DFT results

DFT-r2SCAN run on marcasite-type RuAs2, +3% uniaxial strain along [001], other dimensions held finished: mean distance to the nearest neighbour = 2.463 Å, shortest distance from As to its first shell of neighbours = 2.463 Å, longest distance from As to its first shell of neighbours = 2.499 Å
DFT-r2SCAN run on NbRh3Al2 (P4/mmm), on the lattice of NbRh3Ga2 finished: mean distance to the nearest neighbour = 2.610 Å, mean distance from the Al site to its 8 nearest neighbours = 2.576 Å